Computed values

Compound & Case & Functional & Remark & Result \\
\hline
low-density non-crystalline InGaZnO$_{4}$ (mass density 5.53 g/cm³) & Ga atom (bonded to 4 O at 1.83 to 1.87 Å), defect-free, quenched sample 8 & HSE06 on r²SCAN geometries & such values missed their lab check; a learned potential made the glass & gallium-71 quadrupolar coupling C_Q -15.1 MHz \\
amorphous In-Ga-Zn oxide (In:Ga:Zn = 1:2:1) & Ga atom (bonded to 4 O at 1.82 to 1.89 Å), defect-free, quenched sample 3 & r2SCAN & such values missed their lab check; a learned potential made the glass & gallium-71 quadrupolar coupling C_Q 36.3 MHz; electric field gradient asymmetry parameter 0.26 \\
amorphous Ga2O3 & Ga atom (bonded to 4 O; 3.20 Å from the defect) at interstitial H (charge -1; as a hydroxyl; nearest metals Ga at 2.4 Å, Ga at 2.4 Å, Ga at 2.5 Å, Ga at 2.8 Å and Ga at 3.2 Å) & LAK on r²SCAN geometries & such values missed their lab check; a learned potential made the glass; metals trap two of the electrons, and in HSE06 such forms are almost never as stable as charge +1; includes a lasting rearrangement of the glass & gallium-71 quadrupolar coupling C_Q 9.7 MHz \\
amorphous In-Ga-Zn-O (In:Ga:Zn = 1:3:2) & Ga atom (bonded to 4 O at 1.82 to 1.93 Å), defect-free, quenched sample 4 & LAK on r²SCAN geometries & such values missed their lab check; a learned potential made the glass & gallium-71 quadrupolar coupling C_Q 19.9 MHz \\
amorphous In-Ga-Zn-O (In:Ga:Zn = 2:3:1) & Ga atom (neighbours O at 1.81, 1.82, 1.86 and 2.00 Å; nearest metal Ga at 3.14 Å; 2.42 Å from the defect) at interstitial H (charge +1; as a hydroxyl; nearest metals Ga at 2.4 Å, Zn at 2.8 Å, In at 2.8 Å, In at 3.4 Å and In at 3.5 Å) & r2SCAN & such values missed their lab check; a learned potential made the glass & gallium-71 quadrupolar coupling C_Q 25.3 MHz; electric field gradient asymmetry parameter 0.14 \\
amorphous In-Ga-Zn-O (In:Ga:Zn = 2:2:1) & Ga atom (bonded to 4 O; 3.71 Å from the defect) at interstitial H (charge -1; as H on metal; nearest metals In at 1.8 Å, Ga at 2.7 Å, In at 2.9 Å, Ga at 3.3 Å and Ga at 3.7 Å) & HSE06 on r²SCAN geometries & such values missed their lab check; a learned potential made the glass; usually not the lowest form at this charge; includes a lasting rearrangement of the glass & gallium-71 quadrupolar coupling C_Q -18.4 MHz \\
amorphous In-Ga oxide (In:Ga = 3:1) & Ga atom (bonded to 4 O; 3.69 Å from the defect) at interstitial H (charge -1; as a hydroxyl; nearest metals Ga at 2.4 Å, Ga at 2.5 Å, In at 2.7 Å, Ga at 2.8 Å and In at 3.0 Å) & r2SCAN & such values missed their lab check; a learned potential made the glass; it may ionize in a larger cell; metals trap two of the electrons, and in HSE06 such forms are almost never as stable as charge +1; includes a lasting rearrangement of the glass; the sign means little, as η is near 1 & gallium-71 quadrupolar coupling C_Q -18.5 MHz; electric field gradient asymmetry parameter 0.99 \\
amorphous In-Ga-Zn-O (In:Ga:Zn = 3:2:1) & Ga atom (bonded to 4 O at 1.81 to 1.90 Å), defect-free, quenched sample 2 & LAK on r²SCAN geometries & such values missed their lab check; a learned potential made the glass & gallium-71 quadrupolar coupling C_Q 17.7 MHz \\